surface reaction CH2CHCHC_ads → CHCHCHC_ads + H_ads on Al3Sc(111), Al/Sc termination | harmonic transition-state theory on RPBE//rev-vdW-DF2 | log10 of the forward rate constant in s⁻¹ (200 °C) 4.6 | log10 of the forward rate constant in s⁻¹ (300 °C) 6.1 | log10 of the forward rate constant in s⁻¹ (400 °C) 7.1 | log10 of the backward rate constant in s⁻¹ (300 °C, per site at unit coverages) 3.3